DFT results

r2SCAN+rVV10 predicts that the Hf_Mo+O_S complex, two substituents on neighbouring sites, in isolated free-standing monolayer 2H-MoS2 (remark: a lower bound, as the guest's own compounds aren't counted; not checked against measurements) has a formation energy of the uncharged defect under molybdenum-rich conditions, with hafnium from hexagonal close-packed hafnium and oxygen from O2 gas of -3.67 eV and a formation energy of the uncharged defect under sulfur-rich conditions, with hafnium from hexagonal close-packed hafnium and oxygen from O2 gas of -5.06 eV.